Crystal, Space group, Functional, Result
orthorhombic Ni2BaB2, Cmcm, PBEsol, elastic shear modulus 39 GPa; tensile modulus 103 GPa
rhombohedral Y2S3, R-3c, r²SCAN, elastic shear modulus 29 GPa; tensile modulus 76 GPa
triclinic Li2Cs3GeAsP2, P-1, rev-vdW-DF2, average volume per atom 27.9 Å³/atom
hexagonal Nb6AsS7, P-6, r²SCAN, calculated bandgap 0.00 eV